First-principles data

[r2SCAN+rVV10] orthorhombic AuGeTe2 (#25): elastic modulus c11 = 120 GPa, elastic modulus c12 = 22.0 GPa, elastic modulus c13 = 66.1 GPa, elastic modulus c22 = 175 GPa, elastic modulus c23 = 20.3 GPa, elastic modulus c33 = 100 GPa